Computed values

compound; symmetry; case; method; remark; result
As1 I3 Zn3; No. 6; -; r2SCAN; -; harmonic mean of the directional hole effective masses 0.345 m0
ordered Sn0.5Ge2.5C; No. 35; at 2 GPa; PBEsol; doubtful: the cell's symmetry or starting geometry may have kept it from a lower structure; "lattice parameter a 7.110 Å; b-axis lattice constant 7.402 Å; cell length c 5.354 Å; density 5.963 g cm⁻³; average nearest-neighbor distance 2.167 Å; shortest Ge nearest-neighbour distance 2.068 Å"
ordered In0.75Ga0.25P0.5As0.5; No. 38; [100], [010] shear strain component = +2.25%; r2SCAN; -; lowest Γ-point phonon frequency excluding acoustic modes (imaginary reported as negative) 47.11 cm-1
Ag2ZrF6; P-31m; -; PBEsol; -; total (electronic + ionic) dielectric constant 9.6
Ag3 Ni2; No. 166; -; SevenNet-l3i5 (machine-learned potential); without LO-TO splitting; highest optical phonon frequency at Γ 216 cm-1
At2 Cs2 O1 Rb2; No. 139; -; r²SCAN+D3(BJ); doubtful; harmonic mean of the directional hole effective masses 1.576 m0
Br4 Cl2 Rb2 Zr1; No. 12; ε_[010] = +1%, uniaxial; r2SCAN; -; "first-shell Br bond distance (max.) 2.648 Å; average Poisson strain -0.226 %"
Au3 Hf2 Mg1; No. 123; -; revTPSS; -; calculated energy band gap 0.00 eV
Al2 As2 In1 N1; No. 156; (0001) plane strained biaxially by -1.5%; PBEsol; -; mean atomic volume 19.6 Å³/atom
Sb4S5; P21; -; rVV10; -; mean atomic volume 29.1 Å³/atom
Cl1 Cs2 H3 Pd1; No. 38; -; HSE06; -; calculated smallest valence-to-conduction band gap at the same k-point 3.574 eV
antifluorite disodium selenide; -; -; r2SCAN; -; calculated energy band gap 2.71 eV